crystal  symmetry  system  theory  remark  result
Zr-Rh-Pd-In compound Zr3Rh2PdIn3  P-62m, No. 189  -  GGA-PBEsol  -  atomic volume 18.6 Å3/atom
ordered Hg0.2Zn0.8Te  I-4m2, No. 119  (1 0 0) facet, t_film = 6.5 Å  r2SCAN meta-GGA  -  specific surface energy 0.30 J/m²
Ag8Cu  P-31m  -  GGA-PBEsol  -  near-Fermi-level density of states (DOS, window half-width ≈ 0.2 eV) 0.237 states/eV per atom; Voigt–Reuss–Hill shear modulus 32.80 GPa; E_Hill 90.34 GPa; C11 179.7 GPa; C12 100.3 GPa; C13 86.55 GPa
Ti-Ta-Sn compound Ti3TaSn2  P-3m1, No. 164  (10-10) facet, t_film = 4.0 Å  r2SCAN meta-GGA  -  work function 4.45 eV
SrMgPd5P2  P4/mmm  Se substituting for P, 1 in 8  optPBE-vdW  -  substitutional energy 0.36 eV
Au4CuGa  Cmmm  (010) surface, 16.3 Å film  vdW-DF3-opt2  -  work function 5.16 eV
ordered ScTe0.25Se0.75  Pmmm, No. 47  neutral Sc vacancy (site 1 of 3), supercell size: 32 atoms  r2SCAN+SOC  -  near-Fermi-level density of states (DOS, window half-width ≈ 0.4 eV) 0.589 states/eV per atom
skutterudite As12CeFe4  -  neutral N at an interstitial site, supercell size: 34 atoms  optB86b-vdW  -  theoretical E_LUMO − E_HOMO 0.000 eV
CaAl2Te4  I422  (100) surface, 16.0 Å film  HSE06 hybrid DFT  -  theoretical minimum direct band gap 2.391 eV
nickel iron selenide NiFe2Se4  C2/m, No. 12  -  r2SCAN+rVV10  doubtful: it includes the strain energy of another functional's geometry  enthalpy of formation -0.31 eV per atom
Bi3SbS2Te4  P1  neutral H interstitial, 30-atom cell, from the pure elements  PET-OMat-S+D3(BJ) (machine-learned potential)  -  defect formation enthalpy ΔH_f 0.52 eV
Zr-Pd-Cu compound ZrPd2Cu  I4/mmm, No. 139  (1 0 0) facet, t_film = 5.9 Å  PET-MAD-S 1.6 (machine-learned potential)  -  specific surface energy 2.04 J/m²